DFT results

Compound & Symmetry & System & Method & Remark & Result \\
\hline
Ba2Mg4InGa3 & P-4m2 & Cd substituting for Mg (site 2 of 3), 1 in 16 & PBEsol & - & ΔE_sub -0.14 eV \\
KMoPO5Cl & P4/nmm & - & HSE06 & - & calculated HOMO-LUMO gap 2.549 eV \\
chalcopyrite copper gallium sulfide & - & substitutional Bi impurity at the S site, 1 in 16 & r2SCAN & - & ΔE_sub 2.98 eV \\
ZrNiSi2 & Cmcm & (001) surface, 9.6 Å film & HSE06 & - & electronic density of states near the Fermi level (within about 0.2 eV) 0.320 states/eV per atom \\
Ba2LaTaO6 & R-3 & substitutional Pb impurity at the Ta site, 1 in 4 & HSE06 & doubtful: it includes the strain energy of another functional's geometry & ΔE_sub 10.45 eV \\
Au2In & - & (101) film, about 9 Å thick, with Sn for the outermost In & HSE12 & - & calculated bandgap 0.00 eV \\
Ta3W & R-3m & neutral Ta on the W site, 32-atom cell, W-rich & r2SCAN+SOC & doubtful: it includes the strain energy of another functional's geometry & formation energy E_f 0.08 eV \\
Y3ZrRh4 & P4/mmm & substitutional Sr impurity at the Y site (14-fold site), 1 in 12 & PBEsol & - & ΔE_sub 1.43 eV \\
V2W3CN4 & Amm2 & P substituting for N (site 3 of 4), 1 in 20 & HISS & - & electronic density of states near the Fermi level (within about 0.4 eV) 0.297 states/eV per atom \\
Tl3BS3 & P21/m & Co substituting for B, 1 in 4 & r2SCAN & - & total spin moment per cell 4 μB; maximum site-projected spin moment 2.455 μB \\
CoNi4Cu3 & P3m1 & (11-20) facet, 3.7 Å film & PBEsol & - & average distance from each atom to its closest neighbor 2.345 Å; height difference between the highest and lowest nuclei in the film 2.436 Å; smallest interatomic separation 2.159 Å \\
Ca3Mg2Ag & P4/mmm & substitutional Zn impurity at the Mg site, 1 in 8 & HSE06 & - & ΔE_sub -0.11 eV \\